Within LDA, the (010) surface of FeNiB2 (space group P21/m) (4.5 Å film) (remark: doubtful) is found to have an average DOS within approximately ±0.2 eV of the Fermi level of 0.657 states/eV per atom.

The (0001) surface of corundum-type In2O3 (space group R-3c) (9.8 Å film) was studied in PBEsol, where its electron affinity χ equals 5.59 eV. In the lab, In2O3 (Ia-3) shows an electron affinity of 4.5 eV.

Within PBEsol, a neutral nitrogen vacancy (V_N) (site 3 of 4) in ordered Ta0.5Nb2.5CN2 (space group P1, No. 1) (relative to the pure elements, supercell of 24 atoms) is found to have a defect formation energy of 2.73 eV.

Within Stillinger-Weber (force field), CdHgZnS3 (space group P3m1, No. 156) (remark: without LO-TO splitting) is found to have a top zone-centre optical mode of 445 cm⁻¹.

Hf5CN4 (space group Immm, No. 71) was studied in MACE-MPA-0 (machine-learned potential), where its incompressibility equals 286 GPa.

Within RPBE, a neutral Sn vacancy in SnGeO4 (space group P-421m) (24-atom cell) is found to have a net spin magnetization integrated over the cell of 3.981 μ_B and a largest atomic spin magnetic moment of 0.566 μ_B.

Within SevenNet-l3i5 (machine-learned potential), oxygen on the nitrogen site (O_N) in In3NAs2 (space group P3m1, No. 156) (1 of 4 replaced) is found to have a substitution energy of -3.09 eV.

the GaAl2P3(0 1 0) surface (space group Imm2, No. 44) (17.4 Å thick layer) was studied in LDA (remark: doubtful: it includes the strain energy of another functional's geometry), where its surface energy per unit area equals 1.16 J m⁻².